LaCrTeO6 [P-31c] by r2SCAN+U -> one-dimensional rms displacement of La atoms at 0 K 0.035 Å, one-dimensional rms displacement of Cr atoms at 0 K 0.037 Å, one-dimensional rms displacement of Te atoms at 0 K 0.029 Å, one-dimensional rms displacement of O atoms at 0 K 0.056 Å
YPdF6 [#2] by r2SCAN (remark: without LO-TO splitting) -> highest phonon wavenumber at q = 0 (without LO–TO splitting) 583 1/cm
La3Ga5NbO14 [#5] by r2SCAN -> site-resolved magnetic moment (Nb) 0.43 μB
Nb3S4 [P63/m] by r2SCAN -> elastic compliance sum S11 + S12 at 0 K 8.10 1/TPa, s13(0 K) -3.13 1/TPa, s33(0 K) 7.66 1/TPa
AgSO4·H2O [#2] by r2SCAN+rVV10 -> average volume per atom 10.8 A^3/atom
BaAu2SnSe3S [#1] by r2SCAN and r2SCAN+rVV10 (remark: signs depend on the cell's orientation) -> lattice contribution to the linear electro-optic coefficient r11 -3.09 pm/V, lattice contribution to the linear electro-optic coefficient r13 -1.81 pm/V, lattice contribution to the linear electro-optic coefficient r22 -1.10 pm/V, lattice contribution to the linear electro-optic coefficient r43 1.30 pm/V, lattice contribution to the linear electro-optic coefficient r32 0.95 pm/V, lattice contribution to the linear electro-optic coefficient r31 1.06 pm/V
Sc3MgN [Pm-3m] by r2SCAN -> one-dimensional rms displacement of Sc atoms at 298 K 0.078 Å, one-dimensional rms displacement of Mg atoms at 298 K 0.084 Å, one-dimensional rms displacement of N atoms at 298 K 0.075 Å
monoclinic aluminum niobate by r2SCAN -> rms displacement u_rms of O along [100] at T = 298 K 0.076 Å, u_rms(O) along b at 298 K 0.079 Å, root mean square atomic displacement (O, ∥ c, 298 K) 0.072 Å
Pb3GeO5 [#4] by r2SCAN -> single-crystal elastic constant C11 56.1 GPa, single-crystal elastic constant C12 23.3 GPa, single-crystal elastic constant C13 8.1 GPa, single-crystal elastic constant C22 54.3 GPa, single-crystal elastic constant C23 15.7 GPa, single-crystal elastic constant C33 68.7 GPa
Ca6Sb2AsP [#14] by r2SCAN+rVV10 and r2SCAN -> Fröhlich coupling constant α for electrons 1.89, electron polaron binding energy 40 meV, electron polaron effective mass 1.2 m₀, hole–LO-phonon Fröhlich coupling αh 1.51, binding energy of the hole polaron 33 meV, effective mass of the hole polaron 0.72 m₀
CaB12H12 [C2/c] by r2SCAN -> strongest infrared line wavenumber 2577 1/cm, IR intensity of the most intense mode 1459 km/mol, IR intensity summed over all modes 5723 km/mol, highest polar LO phonon frequency 2650 1/cm
Ba2GaGeN [#11], T = 300 K by r2SCAN+rVV10 -> 50% thermal conductivity accumulation frequency at 100 nm grain size 49 1/cm, 90% thermal conductivity accumulation frequency at 100 nm grain size 110 1/cm
Y4Al2O9 [P21/c], at 300 K by r2SCAN -> phonon thermal conductivity along the a axis 3.7 W/(m·K), lattice thermal conductivity along [010] 3.3 W/(m·K), κL along c 2.8 W/(m·K)
ZnInGaSe2S2 [#5] by r2SCAN -> max. phonon frequency 354 1/cm, maximum longitudinal phonon frequency at the Gamma point 354 1/cm, mean phonon frequency 180 1/cm, Debye temperature from the mean lattice vibrational frequency 346 K, largest phonon band gap 26 1/cm, vibrational energy at 0 K 33.6 meV atom⁻¹
SrCuNb2O6F [#119] by r2SCAN + spin-orbit coupling (remark: The undoped crystal's own electrons and holes change the coefficient by 10 μV/K or more up to 10²⁰ per cm³ at 300 K, up to 10²¹ at 600 K and up to 10²¹ at 900 K, and the second set's often at heavier doping and lower temperature too. Those values, of which some even have their sign reversed, hang on the gap, and on giving electrons and holes the same relaxation time. r2SCAN usually makes a gap too narrow. HSE06 gives these bands a gap of 1.28 eV; The holes are so heavy that they may hop rather than move in bands, which the calculation assumes) -> Seebeck coefficient S of the undoped material at room temperature -304 uV/K, Seebeck coefficient S of the undoped material at 600 K -200 uV/K, Seebeck coefficient S of the undoped material at 900 K -165 uV/K
Zn3O(SO4)2 [Cmcm], holes by HSE06 + spin-orbit coupling -> Seebeck coefficient (1e+18 cm⁻³ doping, 600 K) 696 uV/K, Seebeck coefficient (1e+19 cm⁻³ doping, 600 K) 498 uV/K, Seebeck coefficient (1e+20 cm⁻³ doping, 600 K) 302 uV/K, Seebeck coefficient (1e+21 cm⁻³ doping, 600 K) 116 uV/K
ErAgSi [P-62m], electrons by HSE06 -> Seebeck coefficient (1e+18 cm⁻³ doping, 900 K) -13 uV/K, Seebeck coefficient (1e+19 cm⁻³ doping, 900 K) -14 uV/K, Seebeck coefficient (1e+20 cm⁻³ doping, 900 K) -20 uV/K, Seebeck coefficient (1e+21 cm⁻³ doping, 900 K) -38 uV/K
magnesium indium oxide [#91], T = 300 K by r2SCAN -> lattice thermal conductivity (kL) 15 W/(m·K), isotopically pure lattice thermal conductivity 15 W/(m·K), polycrystalline lattice thermal conductivity (100 nm grain size) 5.5 W/(m·K), phononic thermal diffusivity 5.7 mm²/s, isochoric heat capacity Cv 2.58 MJ/(m³ K), heat-capacity-weighted anharmonic phonon linewidth as a percentage of frequency 1.2
KNaSe [Pnma] by r2SCAN+rVV10 and r2SCAN -> strongest infrared line wavenumber 180 1/cm, IR intensity of the most intense mode 61.0 km/mol, IR intensity summed over all modes 352 km/mol, highest polar LO phonon frequency 218 1/cm
Cu2PdO4 [P-1] by r2SCAN -> one-dimensional rms displacement of Cu atoms at 298 K 0.074 Å, one-dimensional rms displacement of Pd atoms at 298 K 0.057 Å, one-dimensional rms displacement of O atoms at 298 K 0.076 Å
Heusler Ni2MnGe by r2SCAN (remark: has imaginary modes; without LO-TO splitting) -> highest phonon wavenumber at q = 0 (without LO–TO splitting) 252 1/cm
CaSe2 [I4/mcm] by r2SCAN -> max. phonon frequency 272 1/cm, mean phonon frequency 143 1/cm, Debye temperature from the mean lattice vibrational frequency 274 K, largest phonon band gap 14 1/cm, vibrational energy at 0 K 26.6 meV atom⁻¹, specific heat capacity at constant volume cV (T = 298 K) 0.361 J/g·K
indium phosphate [#62], hole transport by HSE06 + spin-orbit coupling -> Seebeck coefficient (1e+18 cm⁻³ doping, 900 K) 801 uV/K, Seebeck coefficient (1e+19 cm⁻³ doping, 900 K) 603 uV/K, Seebeck coefficient (1e+20 cm⁻³ doping, 900 K) 404 uV/K, Seebeck coefficient (1e+21 cm⁻³ doping, 900 K) 208 uV/K
CaSi2B2O8 [P-1] by HSE06 -> optical permittivity ε_opt 3.13, real part of the refractive index 1.77, birefringence δ 0.015, normal-incidence reflectance below the band gap 0.077, αel 10.7 Å³ per formula unit; vs experiment: CaSi2B2O8 (danburite): refractive index = 1.63 (at 589 nm, single value); CaSi2B2O8 (danburite, Pnma): size of the birefringence = 0.006 (single crystal, at 589 nm, approximate, yellow natural gem)